DFT results

HISS run on CaPd2NiGa4 in R-3m, (10-10) surface, 3.6 Å film finished: density of states within about 0.2 eV of the Fermi level = 0.478 states/eV per atom